{"formula": "ordered Sc0.625Al0.375N", "sg": "No. 187", "xc": "MACE-MPA-0 (machine-learned potential)", "remark": "without LO-TO splitting", "highest-frequency Γ mode without LO–TO splitting [1/cm]": 637}
{"formula": "KAgO", "sg": "P63/mmc", "xc": "SevenNet-0 (machine-learned potential)", "remark": "without LO-TO splitting", "highest-frequency Γ mode without LO–TO splitting [1/cm]": 186}
{"formula": "ordered Al0.5Ga0.5N", "sg": "No. 156", "xc": "SevenNet-0 (machine-learned potential)", "remark": "without LO-TO splitting", "highest-frequency Γ mode without LO–TO splitting [1/cm]": 660}
{"formula": "PbMoS4", "sg": "No. 65", "xc": "PET-OMAD-S (machine-learned potential)", "remark": "without LO-TO splitting", "highest-frequency Γ mode without LO–TO splitting [1/cm]": 357}
{"formula": "BaSnN3", "sg": "Pm-3m", "xc": "PBE", "remark": "without LO-TO splitting", "highest-frequency Γ mode without LO–TO splitting [1/cm]": 605}
{"formula": "InAlSb2", "sg": "Pmn21", "case": "+0.75% biaxial strain in the (100) plane", "xc": "SevenNet-l3i5 (machine-learned potential)", "remark": "without LO-TO splitting", "highest-frequency Γ mode without LO–TO splitting [1/cm]": 257}
{"formula": "AuLi2Sb", "sg": "No. 216", "xc": "PBEsol", "remark": "without LO-TO splitting", "highest-frequency Γ mode without LO–TO splitting [1/cm]": 318}
{"formula": "AlY3O6", "sg": "No. 8", "xc": "MACE-MPA-0 (machine-learned potential)", "remark": "without LO-TO splitting", "highest-frequency Γ mode without LO–TO splitting [1/cm]": 667}
{"formula": "ordered Hf0.6Zr0.4N", "sg": "No. 71", "xc": "SevenNet-l3i5 (machine-learned potential)", "remark": "without LO-TO splitting", "highest-frequency Γ mode without LO–TO splitting [1/cm]": 508}
{"formula": "ordered Sn0.25Si0.25Ge0.5", "sg": "No. 122", "case": "-2% isotropic strain within the (001) plane", "xc": "GFN1-xTB (tight binding)", "remark": "without LO-TO splitting", "highest-frequency Γ mode without LO–TO splitting [1/cm]": 372}
{"formula": "MnMgTe2", "sg": "No. 160", "xc": "PET-OMat-S (machine-learned potential)", "remark": "not the ground state; without LO-TO splitting", "highest-frequency Γ mode without LO–TO splitting [1/cm]": 244}
{"formula": "GeZr3O8", "sg": "C222", "xc": "PBE", "remark": "without LO-TO splitting", "highest-frequency Γ mode without LO–TO splitting [1/cm]": 785}
{"formula": "ordered Ge0.5Sn0.5O2", "sg": "No. 14", "case": "biaxially strained by +1.6% in the (001) plane, cell otherwise fixed", "xc": "PET-MAD-S 1.6 (machine-learned potential)", "remark": "without LO-TO splitting", "highest-frequency Γ mode without LO–TO splitting [1/cm]": 763}
{"formula": "antifluorite Rb2O", "sg": "Fm-3m", "xc": "PBE", "remark": "without LO-TO splitting", "highest-frequency Γ mode without LO–TO splitting [1/cm]": 158}
{"formula": "Ga3AsSb2", "sg": "Imm2", "xc": "PBE", "remark": "without LO-TO splitting", "highest-frequency Γ mode without LO–TO splitting [1/cm]": 240}
{"formula": "ordered CdSe0.5Te0.5", "sg": "No. 156", "xc": "PBE", "remark": "without LO-TO splitting", "highest-frequency Γ mode without LO–TO splitting [1/cm]": 163}